{"formula": "C₂₄H₂₄N₂O₂", "sg": "P-1, #2", "xc": "r2SCAN+rVV10", "enthalpy of formation [eV/atom]": -0.13}
{"formula": "MgB₁₂C₂", "sg": "C2/c, #15", "xc": "r2SCAN", "bulk-to-shear modulus ratio": 1.15, "longitudinal wave speed cL [km/s]": 13.8, "shear-wave speed cs [km/s]": 8.76, "average sound speed v_avg [km/s]": 9.64, "Debye temperature TD [K]": 1473, "theoretical minimum κL [W m-1 K-1]": 4.6}
{"formula": "Mg₃Rh₄Sn", "sg": "P4/mmm, #123", "xc": "r2SCAN", "enthalpy of formation [eV/atom]": -0.62}
{"formula": "NdPSe₄", "sg": "P-1, #2", "xc": "r2SCAN+rVV10", "in-plane conduction-band effective mass [m0]": 0.69, "electron DOS effective mass [m0]": 1.6, "effective conduction band density of states (300 K) [cm⁻³]": 4.9e+19, "energy difference between the first and second conduction bands [eV]": 0.32, "hole effective mass [m0]": 1.6, "in-plane hole effective mass [m0]": 1.6}